Simulation summary

1. 0.25 ML O(fcc)/Ir(111)-(2×2), surface Ir atom (bonded to O and 9 Ir, and to Zr of the adsorbate; 1.2 Å below the adsorbate-free surface's top heavy atom) beside intact adsorbed ZrCl4, adsorbate coverage of 0.98 per nm²: r2SCAN ΔSCF on r2SCAN+rVV10 geometries (remark: its lab check passed, but had no case like this) core-level Ir 4f7/2 binding energy (from the Fermi level, calibrated to one measured line) 60.65 eV, core-level Ir 4f7/2 binding-energy shift (relative to the substrate's own line) -0.16 eV, initial-state part of the Ir 4f7/2 shift (relative to the substrate's own line) -0.30 eV, final-state (screening) part of the Ir 4f7/2 shift (relative to the substrate's own line) 0.14 eV